Calculated properties

r2SCAN+rVV10//rev-vdW-DF2 run on Zr(C2H5)Cl3(ads) → ZrCl3(ads) + C2H5(ads) on Al-terminated ZrAl3-type ZrAl3(110) (remark: this method puts whole depositions too far uphill) finished: reaction energy (each species adsorbed separately) = 0.56 eV